Computed values

r2SCAN meta-GGA run on VC (Fm-3m), (110) surface, 16.1 Å slab, relaxed in the 1×1 cell, cut between atomic planes 1.47 Å apart, with V and C outermost on both sides, for the C atom 1.48 Å below the outermost atom (remark: r2SCAN probably overstates the clean faces' magnetism; the slab has begun to turn into another phase) finished: outward displacement from the ideal bulk position = 0.03 Å, in-plane shift Δr∥ from the bulk lattice site = 0.00 Å, Bader charge = -1.65 e, closest C-V contact = 1.926 Å
HSE06 on r²SCAN geometries run on amorphous 1:4:1 indium-gallium-zinc oxide, O atom (neighbours Ga at 1.83 Å (which has 4 O), Ga at 1.84 Å (3 O), In at 2.15 Å (5 O); 2.96 Å from the defect) at an O vacancy holding one H (charge 0; as H on metal; the missing O was bonded to 1 In and 2 Ga; nearest metals Ga at 1.7 Å, Ga at 1.9 Å, In at 2.4 Å, Ga at 3.4 Å and Zn at 3.5 Å) (remark: not checked against measurements; a learned potential made the glass; it may ionize in a larger cell; this form is never the stable one in HSE06) finished: ¹⁷O isotropic hfcc = -70.5 MHz, principal ¹⁷O hyperfine coupling constant of smallest magnitude = -61.6 MHz, ¹⁷O hyperfine coupling Ayy (intermediate-magnitude principal value) = -62.3 MHz, largest-magnitude principal value of the ¹⁷O hyperfine tensor = -87.6 MHz